Simulation summary

Task: estimate the PBEsol ΔSCF on r2SCAN+rVV10 geometries result for a surface Si atom (bonded to 3 Si, and to O of the adsorbate; level with the adsorbate-free surface's top heavy atom) beside reacted 2,2,6,6-tetramethyl-3,5-heptanedione (enol) (turned into C11H21O2 (with H from the slab, on Si)) on 2×1-reconstructed Si(100) slab with both atoms of every dimer singly H-terminated (areal coverage of 0.42 per square nanometer) (remark: its lab check passed, but had no case like this; other products may be lower).
Answer: Si 2p3/2 core-electron binding energy (CEBE) from the adsorbate-free substrate's vacuum level on a scale anchored to one measured line 104.82 eV and Si 2p3/2 binding energy shift relative to the substrate peak 0.83 eV

Task: estimate the PBEsol ΔSCF on r2SCAN+rVV10 geometries result for a Si atom (bonded to 2 F, and to O of the surface) of intact adsorbed SiF2 on amorphous SiO2 with 4.1 OH per nm² (coverage 0.69 per nm²) (remark: its lab check passed, but had no case like this; one small patch, and a learned potential made the glass; the surface is metastable, as it has a lower form; at best metastable, as a reacted form is lower).
Answer: Si 2p3/2 core-electron binding energy (CEBE) from the adsorbate-free substrate's vacuum level on a scale anchored to one measured line 107.91 eV and Si 2p3/2 binding energy shift relative to the substrate peak -0.68 eV